Computed values

Q: What does r2SCAN+U give for CuV6O15 [P1]?
A: The B/G is 1.99, the longitudinal acoustic velocity is 6.22 km/s, the transverse sound velocity is 3.41 km/s, the mean sound velocity v_m is 3.80 km/s, the Debye temperature θ_D is 495 K and the lower limit of lattice thermal conductivity is 1.4 W/(m K).

Q: What does r2SCAN+rVV10 give for YCu2Sb2O4Se2 [I4/mmm]?
A: The ρλ product along the least favorable axis is 445 ×10⁻¹⁶ Ω m².

Task: estimate the r2SCAN+U+rVV10 result for Rb2CaMnCl6 [Fm-3m].
Answer: electron occupation of the 4p subshell per rubidium atom 6.0, VBM-referenced center of mass of the occupied Rb 4p partial DOS -9.29 eV, electron occupation of the 3d subshell per manganese atom 5.2, VBM-referenced center of mass of the occupied Mn 3d partial DOS -2.42 eV, electron occupation of the 3p subshell per chlorine atom 5.7 and VBM-referenced center of mass of the occupied Cl 3p partial DOS -1.84 eV

Q: What does DFT-r2SCAN give for Ca2YPt4Ga3 [P-4m2]?
A: The electric field gradient V_zz at Ca is 1.17 ×10²¹ V/m², the quadrupole asymmetry parameter for calcium is 0.01, the unsigned quadrupole coupling constant (QCC) of Ca is 1.15 MHz, the highest nuclear quadrupole resonance frequency of calcium is 0.247 MHz, the electric field gradient V_zz at Y is 4.90 ×10²¹ V/m² and the quadrupole asymmetry parameter for yttrium is 0.00.

Q: What does DFT-HSE06 give for AgPb2Cl5 [C2/c]?
A: The calculated minimum direct band gap is 3.51 eV, the calculated band-gap energy (incl. SOC) is 2.89 eV and the calculated E_g^dir (with SOC) is 2.92 eV.

Q: What does DFT-r2SCAN give for IrPtGa4 [I4_1/amd]?
A: The average imaginary part of the interband relative permittivity (800–2500 nm) is 34.

Task: estimate the r2SCAN+rVV10 result for K2MnSe2 [Ibam].
Answer: unsigned quadrupole coupling constant (QCC) of Mn 10.8 MHz, highest nuclear quadrupole resonance frequency of manganese 3.22 MHz, electric field gradient V_zz at Se -6.46 ×10²¹ V/m² and quadrupole asymmetry parameter for selenium 0.41

Task: estimate the r2SCAN+SOC result for GaBr3 [P2_1/c].
Answer: bandgap (r2SCAN, SOC included) 3.63 eV

Task: estimate the DFT-r2SCAN result for VMo5 [Cmmm].
Answer: average Bader volume per V atom 10.8 Å³ and average Bader volume per Mo atom 16.1 Å³

Q: What does DFT-r2SCAN give for BaEuAg2Se2F2 [P4mm]?
A: The ρλ product along the least favorable axis is 650 ×10⁻¹⁶ Ω m² and the transport spin polarization P_t is 26 %.

Task: estimate the DFT-r2SCAN result for Ba2YReO6 [Fm-3m].
Answer: interband part of Im ε(ω) at a photon energy of 3 eV 0.03 and interband part of Im ε(ω) at a photon energy of 5 eV 4.0

Task: estimate the DFT-r2SCAN result for CaMg2Rh2 [P4/mbm].
Answer: distance between the nearest magnesium and rhodium atoms 2.71 Å and distance between the nearest calcium and rhodium atoms 2.87 Å